Calculated properties

| formula | space group | system | functional | unrelaxed formation energy [eV] | change of net moment [μB] |
|---|---|---|---|---|---|
| M'-type TaLuO₄ | - | neutral Vac(Ta), Ta-rich | DFT (r2SCAN) | 18.95 | 1 |
| TiGeO4 | Cmmm | neutral Ge vacancy, Ge-rich | DFT (r2SCAN) | 12.83 | 2 |